Calculations on the (100) facet of YFe₂BSi in I4mm (5.6 Å film) with r²SCAN yield an average nearest-neighbor distance ⟨dNN⟩ of 2.253 angstrom, a slab thickness between the outermost nuclei of 3.995 angstrom and a shortest nearest-neighbor distance of 2.064 angstrom.
Calculations on the Ta_{Ti} defect in TiMnPtAl in F4̄3m (1 in 8) with AM05 (remark: doubtful: it includes the strain energy of another functional's geometry) yield an energy of substitution of 1.13 eV.
Calculations on the (112̄0) facet of Hg₃Zn₂Te₅ in R3m (9.0 Å film) with HISS yield an E_vac − E_VBM of 5.73 eV.
With GGA-PBEsol, we obtain for Y₂Ir₃Ga in P6₃/mmc a volume per atom of 17.5 Å³ per atom.